With GGA-PBEsol, we obtain for Ti$_{5}$Ge$_{4}$ (Pnma) a plasma energy of 1.6 eV, a root mean square Fermi speed of 0.17 ×10⁶ m/s, a coupling weighted logarithmic mean phonon energy of 22 meV, a coupling weighted root mean square phonon energy of 26 meV, a lambda times mean square phonon energy of 170 meV² and a phonon energy below which half of lambda lies of 23 meV.
With r²SCAN, we obtain for LuIr$_{2}$ (Fd-3m) a plasma energy of 2.7 eV, a root mean square Fermi speed of 0.29 ×10⁶ m/s, a states of both spins at Fermi level of 0.59 per eV per atom, an electron phonon coupling lambda of 0.43, a transport electron phonon coupling of 0.51 and a phonon energy below which half of the transport coupling lies of 11 meV.
Calculations on CaBi (P6$_{3}$/mmc) with r²SCAN yield a plasma energy (a) of 1.6 eV and a plasma energy (c) of 7.9 eV.
Calculations on SrZn11 (I41/amd) with r²SCAN yield a plasma energy of 4.2 eV, a root mean square Fermi speed of 0.81 ×10⁶ m/s, a coupling weighted logarithmic mean phonon energy of 14 meV, a coupling weighted root mean square phonon energy of 16 meV, a lambda times mean square phonon energy of 64 meV² and a phonon energy below which half of lambda lies of 14 meV.